Ag$_2$Cl$_4$Zn (I-4)
functional: PBEsol+D3(BJ)
average high-frequency dielectric constant: 3.519
long-wavelength refractive index n$_∞$ averaged over polarisation directions: 1.876
extraordinary minus ordinary refractive index: -0.039

Ag2CuTaTe4 (P-42m)
functional: PBEsol
hole effective mass (harmonic mean over directions): 0.499 m_e
modulus of rigidity (Hill average): 14.40 GPa
Young's modulus E in the Hill approximation: 36.49 GPa
C11: 49.70 GPa
C12: 12.68 GPa